Computed values

RPBE//rev-vdW-DF2 predicts that the decomposition of surface-bound CH3CHC(O)CHC to surface-bound CH2CHC(O)CHC and hydrogen adatom on Ru(0001) has an activation barrier from the adsorbed reactant of 0.52 eV. r2SCAN+rVV10//rev-vdW-DF2 predicts that the decomposition of surface-bound CH3CO to surface-bound CH3C and oxygen adatom on Mo(110) (remark: the same calculation in rev-vdW-DF2 missed its lab check) has an activation barrier from the adsorbed reactant of 0.24 eV.